## a Si dangling bond (backed by three O) near the interface of nitrided SiO2 on Si(110), 6.1 Å into the amorphous SiO2 from interface 1, Fermi level at the VBM of Si, against H2 molecules
HSE06 results
remark: one site in one model; a lower electronic state wasn't relaxed; a little of the charge lies in the stack's own bands; has a partly filled orbital; not checked against measurements
defect formation energy with the hydrogen-passivated site as the starting structure, charge -1: 4.01 eV